crystal & space group & functional & ΔH_mix relative to CdHfCl6 (R-3m) and GeHfCl6 (R-3m) [meV/atom] \\
\hline
CdGeHf2Cl12 & R-3m & rev-vdW-DF2 & -0.766 \\